First-principles data

[HSE06] CdO [I4/mcm], N substituting for O, 1 in 16 (remark: doubtful: it includes the strain energy of another functional's geometry): substitutional energy = 5.26 eV
[PBEsol] GaZnMn4C2(11-20) slab [P-6m2, hexagonal], 4.3 Å film: electronic density of states near the Fermi level (within about 0.2 eV) = 0.648 states/eV per atom, spin polarization near the Fermi level = -16.23 %, largest single-site spin moment (m_max) = 2.414 μB
[r²SCAN] MnPdTe4 [C2/m], (010) surface, 6.0 Å film: net magnetization = 0.69 Bohr magnetons per atom
[PBEsol] GaCuZr4 [I422, tetragonal], neutral gallium-on-zirconium antisite (Ga_Zr), 24-atom cell: electronic density of states near the Fermi level (within about 0.4 eV) = 0.966 states/eV per atom
[PBEsol] AgPdSc(100) slab [I4mm, tetragonal], 8.5 Å film: work function Φ = 3.77 eV
[r²SCAN] Bi2Ba2O2Te3 [C2/m, monoclinic], neutral tellurium vacancy (V_Te) (6-fold site), 27-atom cell, from the pure elements: formation energy = 2.15 eV
[r²SCAN] AlCu2Ti [P6_3/mmc, hexagonal], neutral titanium-on-aluminum antisite (Ti_Al), 32-atom cell: mean outward NN displacement Δr around the defect = 0.015 Å, maximum host-atom displacement = 0.042 Å
[HSE06] Co8RhS8 [I4/mmm, tetragonal], tin-on-cobalt substitution (Sn_Co), 1 in 16 (remark: doubtful: the cell isn't fully relaxed): substitutional energy = 2.03 eV
[r2SCAN+SOC] Pt2IrZr [P4/mmm, tetragonal], sodium-on-zirconium substitution (Na_Zr), 1 in 8: electronic density of states near the Fermi level (within about 0.4 eV) = 0.580 states/eV per atom
[rMS-RPBEl] SnZrTe4 [P2/m, monoclinic] (remark: doubtful: it includes the strain energy of another functional's geometry): ΔHf = -0.47 eV per atom
[PBEsol] Co3Fe2Mn(110) slab [P4/mmm, tetragonal], 8.0 Å film: electronic density of states near the Fermi level (within about 0.2 eV) = 0.918 states/eV per atom, largest single-site spin moment (m_max) = 3.409 μB
[HSE06] AgBC4N4 [P-43m]: a = 5.787 Å; vs measured: a = 5.732 Å (cubic)
[PBEsol] Hg2Ge2PAs3 [C2, monoclinic]: bulk modulus = 64 GPa
[SevenNet-l3i5+D3(BJ) (machine-learned potential)] Sc2Se3 (scandium sesquiselenide) [R-3c, rhombohedral]: bulk modulus = 73 GPa
[SCAN+rVV10] B3P2As [P3m1], (11-20) surface, 6.5 Å film: EA = 5.02 eV
[MACE-MPA-0 (machine-learned potential)] Hf6C3O2 [C2/m, monoclinic]: Debye temperature ΘD from the average sound velocity = 404.7 K